Compound & Space group & Case & Theory & Result \\
\hline
TaBi6O12 & R-3 & neutral interstitial bismuth (Bi_i), supercell of 38 atoms & WC & near-Fermi-level density of states (DOS, window half-width ≈ 0.4 eV) 0.119 states/eV per atom \\
LaY3Hf3 & Amm2 & - & HSE06 & near-Fermi-level density of states (DOS, window half-width ≈ 0.4 eV) 1.092 states/eV per atom; formation energy referenced to the I4/mmm phases of Y4Hf3 and La4Hf3 9.340 meV per atom \\
TaNiTe2 & Pmna & - & PBEsol & near-Fermi-level density of states (DOS, window half-width ≈ 0.4 eV) 0.459 states/eV per atom \\
Pt2Pd9Cu & P4/mmm & - & LDA & near-Fermi-level density of states (DOS, window half-width ≈ 0.4 eV) 1.527 states/eV per atom \\